[rev-vdW-DF2] bare Cu(100), band of the Cu-O stretch of O bonded to Cu and Mo (one mode per cell) at the reacting site after the step MoO2Cl2 → MoO2Cl* + Cl*, 1.0 nm² cell (remark: the product may have lower forms): average length of the stretching bonds = 2.041 Å
[HSE06] beta-gallium oxide [No. 12], Ca_Ga-V_O, 6 O around the Ga site (mean 2.00 Å) and 3 Ga around the O site (mean 1.87 Å), M = 1 μ_B for charge 0, 0 μ_B for charge -1, charge 0 in its metastable form (remark: one charge is never the lowest (negative U); such energies were too low in their lab check): vertical emission energy for radiative electron capture at charge state 0 = 0.50 eV, vertical defect-to-conduction-band transition energy, initial charge -1 = 3.28 eV
[HSE06] wurtzite gallium nitride, K_Ga center, charge +1, spin 3/2, about Cs symmetry, nucleus: Ga with 4 N at 1.92 to 1.94 Å, 1.94 Å from the atom with the most spin, mean of 4 alike (remark: a state with opposed spins is lower; the ground state is unsure): ⁶⁹Ga nuclear quadrupole coupling eQV_zz/h = 16.2 MHz, EFG asymmetry (Vxx − Vyy)/Vzz = 0.80, Voronoi spin population of the atom = -0.007 electrons, s-orbital spin population in the atom's PAW sphere = -0.005 electrons, atomic p spin population ρp (PAW sphere) = -0.013 electrons, d-projected spin magnetization within the atom's PAW sphere = 0.008 electrons
[collision-limit rate theory on r²SCAN-D4//ωB97X-D3(BJ)] protonolysis reaction InCl3(g) + CH3CH2OH(g) → In(CH3CH2O)Cl2(g) + HCl(g) (remark: the same calculation in ωB97M-V missed its lab check on rates; no saddle was found, and the real rate may be far lower): upper bound on log10 k_HPL at 100 °C (k in cm³/molecule/s) = -20.1, upper bound on log10 k_HPL at 200 °C (k in cm³/molecule/s) = -17.9, upper bound on log10 k_HPL at 300 °C (k in cm³/molecule/s) = -16.6, upper bound on log10 k_HPL at 400 °C (k in cm³/molecule/s) = -15.6
[HSE06 on r²SCAN geometries] amorphous oxide of In and Ga in the atomic ratio 1:5, O atom (bonded to 3 Ga; 2.95 Å from the defect) at an O vacancy holding two H (charge 0; as two H on metals; the missing O was bonded to 3 Ga; nearest metals Ga at 1.9 Å, Ga at 2.0 Å, Ga at 2.1 Å, Ga at 3.7 Å and Ga at 3.9 Å) (remark: such values missed their lab check; a learned potential made the glass): ¹⁷O QCC (C_Q) = 7.00 MHz
[r²SCAN+rVV10] Ce-substituted Pca2₁ Hf0.5Zr0.5O2, 12.5% of cation sites, (111) thin film, -2% epitaxial strain, one Hf14Zr14Ce4O64 SQS supercell, lowest unconstrained path found for ferroelectric switching of 32 f.u.: volume per cation site at the transition state = 34.13 Å³, calculated band gap (at the transition state) = 2.47 eV
[r²SCAN+rVV10] β-Si3N4(0001) with surface densities of 6.0 nm⁻² for OH and 6.0 nm⁻² for NH, band of the torsion of CH3 bonded to N (mixed with the skeletal bend at Hf bonded to three N and O; 3 modes per cell) at the reacting site after the step O-H* + Hf(NMe2)4 → O-Hf(NMe2)3* + HNMe2, cell area 1.5 nm² (remark: not checked against measurements; the product may have lower forms; less sure, as it couples to atoms that were held): IR intensity per cell with the field normal to the surface = 27 km/mol
[r²SCAN ΔSCF on r²SCAN+rVV10 geometries] NH2/H-terminated AlN(10-10) (one NH2 on each top-layer Al, one H on each top-layer N), Mo atom (bonded to 2 O and 2 Cl, and to 2 N of the surface) of intact adsorbed MoO2Cl2, coverage 1.08 × 10¹⁴ cm⁻² (remark: not checked against measurements; less sure, as electrons probably drifted into a level that the hole pulls down; less sure for a transition metal in a compound): EB(Mo 3d5/2) − EB(Mo 3d5/2, Mo bonded to 2 O and 2 Cl in MoO2Cl2 gas) = -3.49 eV, screening part of the molybdenum 3d5/2 core-level shift measured from Mo with 2 O and 2 Cl bonded neighbours in MoO2Cl2 vapour = -1.69 eV
[ωB97M-V/C-PCM//B3LYP-D4] the aqueous oxidation of the Si-Si bond of SiF-Si across the dimer of a nine-atom cage cut from Si(100) and capped with H (a cluster model of silicon) by HO2⁻, 3 further explicit waters, etchant at 1 mol/L, multistep oxidation (remark: this method missed its lab check): relative Gibbs energy of the intermediate adduct (25 °C, separated reactants taken as zero) = -26.8 kJ mol⁻¹, G_rel of TS2 (Si–O formation + Si–Si scission + O–O scission + H transfer, 25 °C, zero at isolated reactants) = -5.0 kJ mol⁻¹
[HSE06 ΔSCF on r²SCAN+rVV10 geometries] bare monoclinic HfO2(-111), C atom (bonded to 3 H and Al, and to Hf of the surface) of intact adsorbed AlMe2(OiPr), coverage 0.76 per nm² (remark: not checked against measurements): chemical shift of the carbon 1s binding energy relative to carbon bound to 3 H and Al in dimethylaluminium isopropoxide vapour = -0.77 eV
[RPBE on r²SCAN geometries] titanium disilicide [No. 63], Ta_Ti center (remark: not checked against measurements): dissolution energy of Ta with elemental bulk Ta and Ti as reference states = 0.68 eV
[ωB97X-D3(BJ)] gas-phase SiH2Cl2 activation by NiCl2 through oxidative addition to yield Ni(SiH2Cl)Cl3 (remark: a species has a lower, rearranged form; an atom bridges the metal and another atom in the product; a species is a high-lying quintet, not what would really form): Hirshfeld charge of the nickel atom in the product = 0.31 e
[r²SCAN+rVV10 on r²SCAN geometries] molybdenum [No. 229], cleavage fracture along a (100) sheet of He_i defects, Γ_He = 2.52 nm⁻² (1 per 4 primitive 2D cells), cell charge q = 0, cleaved between atomic planes spaced by 1.58 Å (remark: not checked against measurements; r2SCAN probably overstates the clean faces' magnetism): segregation energy per He atom from the bulk to the relaxed fracture surface (negative for an embrittler) = -5.33 eV, relative shift of the relaxed separation work from the pure-crystal value = -28.7 %, relaxed W_sep (total for the two surfaces) = 5.33 J m-2
[HSE06] O vacancy close to the SiO2/Al0.25Ga0.75N interface for the two polar orientations of Al0.25Ga0.75N, Al0.25Ga0.75N(000-1) N-face/amorphous SiO2, interface 2, 1.8 Å into the SiO2, site with 1 Ga + 1 Si nearest neighbours (remark: one site in one model; shallow levels aren't counted; the defect moves or rebonds away from this site): energetically favoured charge state with EF at the top of the Al0.25Ga0.75N valence band = 2 e, stable charge state for the Fermi level at the Al0.25Ga0.75N conduction band minimum = 0.00 e
[harmonic transition-state theory on optB88-vdW//rev-vdW-DF2] the reaction CHCHNH* → CHCHN* + H* on Ni/Si-terminated NiSi(010) (axes b < a < c) (remark: the same calculation in rev-vdW-DF2 missed its lab check on barriers): lg(k_fwd/s⁻¹) at 200 °C = 2.2, lg(k_fwd/s⁻¹) at 300 °C = 4.1, lg(k_fwd/s⁻¹) at 400 °C = 5.4, log10 of the backward rate constant in site⁻¹ s⁻¹ at 300 °C and unit coverages = 5.1
[r²SCAN] amorphous oxide of In and Zn in the atomic ratio 2:1, O atom (bonded to 2 In and 2 Zn; 3.42 Å from the defect) at an O vacancy holding two H (charge +2; as one H on metal and a hydroxyl; the missing O was bonded to 1 In and 2 Zn; nearest metals Zn at 1.7 Å, In at 2.1 Å, Zn at 2.5 Å, In at 3.4 Å and In at 3.5 Å) (remark: not checked against measurements; a learned potential made the glass; without the cell's charged background, about 0.2 eV higher per unit of positive charge; with the core hole its sign may differ): initial-state contribution to the O 1s binding energy shift from the average over O atoms in the defect-free film = 0.47 eV, initial-state oxygen 1s core-electron binding energy minus that of the same atom without the defect = 0.11 eV